DFT results

r²SCAN predicts that a Ga atom (neighbours O at 1.84, 1.84 and 1.86 Å; H at 1.67 Å; nearest metal Ga at 3.01 Å; 1.67 Å from the defect) at interstitial H (charge -1; as H on metal; nearest metals Ga at 1.7 Å, Zn at 1.7 Å, Ga at 2.5 Å, In at 3.5 Å and In at 3.6 Å) in amorphous In-Ga-Zn oxide (In:Ga:Zn = 2:3:1) (remark: such values missed their lab check; a learned potential made the glass; usually not the lowest form at this charge; includes a lasting rearrangement of the glass) has a nuclear quadrupole coupling constant C_Q of ⁷¹Ga of -21.4 MHz and an electric-field-gradient (EFG) asymmetry η of 0.72.
LAK on r2SCAN geometries predicts that a Ga atom (bonded to 4 O; 3.66 Å from the defect) at interstitial H (charge +1; as a hydroxyl; nearest metals Ga at 2.3 Å, Ga at 2.4 Å, Ga at 2.7 Å, Ga at 2.8 Å and In at 2.9 Å) in amorphous In-Ga mixed oxide with a molar In-to-Ga ratio of 1:1 (remark: such values missed their lab check; a learned potential made the glass; the sign means little, as η is near 1) has a nuclear quadrupole coupling constant C_Q of ⁷¹Ga of -16.5 MHz.
r²SCAN gives a Ga atom (bonded to 4 O; 2.66 Å from the defect) (the higher in coupling of 2 such) at an O vacancy with two H 2.7 and 4.2 Å away (charge +2; as one H on metal and a hydroxyl; the missing O was bonded to 3 Ga; the metals nearest to the vacant site are Ga at 2.0 Å, Ga at 2.1 Å, Ga at 2.4 Å, Ga at 2.8 Å and Ga at 3.4 Å) in amorphous Ga-Zn oxide (Ga:Zn = 5:1) (remark: such values missed their lab check; a learned potential made the glass) a nuclear quadrupole coupling constant C_Q of ⁷¹Ga of 34.3 MHz and an electric-field-gradient (EFG) asymmetry η of 0.51.
HSE06 on r2SCAN geometries predicts that a Ga atom (bonded to 5 O; 3.42 Å from the defect) at an O vacancy holding one H (charge -1; as H on metal; the missing O was bonded to 3 Ga; nearest metals Ga at 1.7 Å, Ga at 1.8 Å, Ga at 2.2 Å, In at 3.2 Å and Ga at 3.4 Å) in amorphous In-Ga mixed oxide with a molar In-to-Ga ratio of 1:5 (remark: such values missed their lab check; a learned potential made the glass; metals trap two of the electrons, and in HSE06 such forms are almost never as stable as charge +1) has a nuclear quadrupole coupling constant C_Q of ⁷¹Ga of -19.1 MHz.
HSE06 on r2SCAN geometries gives a Ga atom (neighbours O at 1.86, 1.90, 1.94, 2.05 and 2.07 Å; nearest metal Ga at 2.77 Å; 2.53 Å from the defect) at interstitial H (charge +1; as a hydroxyl; nearest metals Ga at 2.5 Å, In at 2.6 Å, In at 2.7 Å, Ga at 2.9 Å and Zn at 3.0 Å) in non-crystalline In–Ga–Zn oxide with [In]:[Ga]:[Zn] = 1:1:2 (remark: such values missed their lab check; a learned potential made the glass) a nuclear quadrupole coupling constant C_Q of ⁷¹Ga of 13.6 MHz and an electric-field-gradient (EFG) asymmetry η of 0.73.
HSE06 on r2SCAN geometries predicts that a Ga atom (bonded to 5 O; 3.52 Å from the defect) at interstitial H (charge -1; as H on metal; nearest metals Ga at 1.6 Å, Ga at 2.3 Å, Ga at 3.0 Å, Ga at 3.1 Å and Ga at 3.2 Å) in amorphous Ga2O3 (remark: such values missed their lab check; a learned potential made the glass; usually not the lowest form at this charge) has a nuclear quadrupole coupling constant C_Q of ⁷¹Ga of -25.7 MHz.
LAK on r2SCAN geometries gives a Ga atom (with a share of the trapped electrons; neighbours O at 1.90, 1.98, 2.03 and 2.18 Å; nearest metal Ga at 2.53 Å; 1.55 Å from the defect) at an O vacancy with one H 2.6 Å away (charge -1; as H on metal; the missing O was bonded to 3 Ga; the metals nearest to the vacant site are Ga at 1.4 Å, Ga at 1.6 Å, Ga at 2.2 Å, Ga at 3.4 Å and Zn at 3.4 Å) in amorphous Ga-Zn mixed oxide with a molar Ga-to-Zn ratio of 2:1 (remark: such values missed their lab check; a learned potential made the glass; metals trap two of the electrons) a nuclear quadrupole coupling constant C_Q of ⁷¹Ga of -19.4 MHz and an electric-field-gradient (EFG) asymmetry η of 0.47.
r²SCAN gives a Ga atom (bonded to 4 O at 1.78 to 1.91 Å) in amorphous In-Ga mixed oxide with a molar In-to-Ga ratio of 1:2 (defect-free, quenched sample 8) (remark: such values missed their lab check; a learned potential made the glass) a nuclear quadrupole coupling constant C_Q of ⁷¹Ga of 17.9 MHz and an electric-field-gradient (EFG) asymmetry η of 0.73.
r²SCAN predicts that a Ga atom (bonded to 4 O; 3.76 Å from the defect) at interstitial H (charge -1; as a hydroxyl; nearest metals Ga at 2.5 Å, In at 2.6 Å, Zn at 2.6 Å, Zn at 3.0 Å and In at 3.1 Å) in non-crystalline In–Ga–Zn oxide with [In]:[Ga]:[Zn] = 3:2:1 (remark: such values missed their lab check; a learned potential made the glass; it may ionize in a larger cell; metals trap two of the electrons, and in HSE06 such forms are almost never as stable as charge +1; includes a lasting rearrangement of the glass) has a nuclear quadrupole coupling constant C_Q of ⁷¹Ga of 16.5 MHz and an electric-field-gradient (EFG) asymmetry η of 0.27.
LAK on r2SCAN geometries gives a Ga atom (bonded to 4 O; 3.59 Å from the defect) at interstitial H (charge -1; as a hydroxyl; nearest metals Ga at 2.3 Å, Zn at 2.6 Å, Zn at 2.7 Å, Ga at 2.7 Å and Ga at 3.4 Å) in amorphous Ga-Zn mixed oxide with a molar Ga-to-Zn ratio of 1:5 (remark: such values missed their lab check; a learned potential made the glass; metals trap two of the electrons, and in HSE06 such forms are almost never as stable as charge +1) a nuclear quadrupole coupling constant C_Q of ⁷¹Ga of -17.6 MHz.
r²SCAN gives a Ga atom (with a share of the trapped electrons; neighbours O at 1.83, 1.90 and 1.91 Å; nearest metal In at 2.64 Å; 1.48 Å from the defect) at an O vacancy (charge 0; the missing O was bonded to 1 In, 1 Ga and 1 Zn; nearest metals Ga at 1.5 Å, In at 1.8 Å, Zn at 2.5 Å, Ga at 3.3 Å and Ga at 3.5 Å) in non-crystalline In–Ga–Zn oxide with [In]:[Ga]:[Zn] = 1:4:1 (remark: such values missed their lab check; a learned potential made the glass) a nuclear quadrupole coupling constant C_Q of ⁷¹Ga of -16.1 MHz and an electric-field-gradient (EFG) asymmetry η of 0.54.
r²SCAN gives a Ga atom (bonded to 5 O; to 4 O without the defect; 2.43 Å from the defect) at interstitial H (charge +1; as a hydroxyl; nearest metals Ga at 2.4 Å, In at 2.6 Å, Zn at 2.9 Å, In at 3.1 Å and In at 3.2 Å) in non-crystalline In–Ga–Zn oxide with [In]:[Ga]:[Zn] = 5:1:6 (remark: such values missed their lab check; a learned potential made the glass) a nuclear quadrupole coupling constant C_Q of ⁷¹Ga of -20.1 MHz and an electric-field-gradient (EFG) asymmetry η of 0.56.
HSE06 on r2SCAN geometries gives a Ga atom (bonded to 4 O; 2.78 Å from the defect) at an O vacancy with one H 2.5 Å away (charge -1; as H on metal; the missing O was bonded to 2 In and 2 Zn; the metals nearest to the vacant site are In at 1.7 Å, Zn at 1.8 Å, In at 2.1 Å, Zn at 2.3 Å and Ga at 3.4 Å) in low-density non-crystalline InGaZnO₄ (mass density 5.24 g/cm³) (remark: such values missed their lab check; a learned potential made the glass; it may ionize in a larger cell; metals trap two of the electrons, and in HSE06 such forms are almost never as stable as charge +1) a nuclear quadrupole coupling constant C_Q of ⁷¹Ga of 26.5 MHz.
r²SCAN predicts that a Ga atom (bonded to 4 O; 3.79 Å from the defect) at an O vacancy (charge +2; the missing O was bonded to 1 Ga and 2 Zn; nearest metals Zn at 1.7 Å, Ga at 2.6 Å, Zn at 3.1 Å, Zn at 3.2 Å and Ga at 3.3 Å) in amorphous Ga-Zn oxide (Ga:Zn = 1:2) (remark: such values missed their lab check; a learned potential made the glass) has a nuclear quadrupole coupling constant C_Q of ⁷¹Ga of -9.1 MHz and an electric-field-gradient (EFG) asymmetry η of 0.59.
LAK on r2SCAN geometries predicts that a Ga atom (bonded to 4 O; 2.36 Å from the defect) at an O vacancy holding two H (charge +2; as one H on metal and a hydroxyl; the missing O was bonded to 2 Ga and 1 Zn; nearest metals Zn at 1.7 Å, Ga at 1.8 Å, Ga at 3.0 Å, Ga at 3.1 Å and Ga at 3.6 Å) in amorphous Ga-Zn oxide (Ga:Zn = 1:1) (remark: such values missed their lab check; a learned potential made the glass; includes a lasting rearrangement of the glass) has a nuclear quadrupole coupling constant C_Q of ⁷¹Ga of 18.1 MHz.
r²SCAN gives a Ga atom (bonded to 4 O; 3.00 Å from the defect) at an O vacancy (charge 0; the missing O was bonded to 1 In and 2 Ga; nearest metals In at 1.8 Å, Ga at 1.8 Å, Ga at 2.7 Å, Ga at 3.0 Å and In at 3.6 Å) in amorphous In-Ga mixed oxide with a molar In-to-Ga ratio of 2:1 (remark: such values missed their lab check; a learned potential made the glass; the structure isn't a minimum in HSE06; it may ionize in a larger cell) a nuclear quadrupole coupling constant C_Q of ⁷¹Ga of 24.7 MHz and an electric-field-gradient (EFG) asymmetry η of 0.51.
r²SCAN gives a Ga atom (bonded to 4 O; 2.86 Å from the defect) at interstitial H (charge +1; as a hydroxyl; nearest metals Ga at 2.3 Å, Ga at 2.4 Å, In at 2.8 Å, Ga at 2.9 Å and In at 3.0 Å) in non-crystalline In–Ga–Zn oxide with [In]:[Ga]:[Zn] = 1:2:1 (remark: such values missed their lab check; a learned potential made the glass; includes a lasting rearrangement of the glass) a nuclear quadrupole coupling constant C_Q of ⁷¹Ga of -14.7 MHz and an electric-field-gradient (EFG) asymmetry η of 0.62.
r²SCAN gives a Ga atom (bonded to 5 O; 3.39 Å from the defect) at an O vacancy (charge +2; the missing O was bonded to 3 In and 1 Zn; nearest metals In at 2.3 Å, In at 2.3 Å, In at 2.4 Å, Zn at 2.8 Å and Zn at 3.3 Å) in non-crystalline In–Ga–Zn oxide with [In]:[Ga]:[Zn] = 2:1:3 (remark: such values missed their lab check; a learned potential made the glass) a nuclear quadrupole coupling constant C_Q of ⁷¹Ga of 9.1 MHz and an electric-field-gradient (EFG) asymmetry η of 0.82.